Ba2Sr3Ga5Sn (P-6m2), In replacing Sn, 1 in 4 by r2SCAN → lattice constant a 5.869 Å, lattice constant c 10.71 Å, mean distance from the doped site to its 5 nearest neighbours 3.460 Å, change in volume per atom 0.419 %
Zr2TiMoC4 (C2/m) by HSE06 → density of states within about 0.4 eV of the Fermi level 0.269 states/eV per atom
HfPdCu (P4/mmm) by MACE-MPA-0 (machine-learned potential) → elastic constant C44 65.21 GPa, Poisson's ratio (Hill average) 0.315
PtTe (R-3m) by r²SCAN-L → density of states within about 0.4 eV of the Fermi level 0.464 states/eV per atom